Sr2Mn2AsF5 [I4mm, #107] by r2SCAN+U → magnetization M 0.00 μ_B/atom
YAc3Te6 [R-3c] by r2SCAN+rVV10 → magnetization M 0.00 μ_B/atom
Ti6Ni7Al8Si8 [Fm-3m] by r2SCAN meta-GGA (remark: the magnetic order is undecided) → magnetization M 0.03 μ_B/atom
CeReC2 [Pnma, #62] by r2SCAN meta-GGA → magnetization M 0.00 μ_B/atom